Calculated properties

In experiments on BaO (Fm-3m), the band gap is 4.2 eV (single crystal). When barium oxide (No. 129) is calculated with r2SCAN, the calculated E_g is 4.15 eV.

When Mo₄S₇Se (No. 6) ((001) in-plane biaxial strain of -3%) is calculated with PBE+D3(BJ), the volume is 16.7 A^3/atom.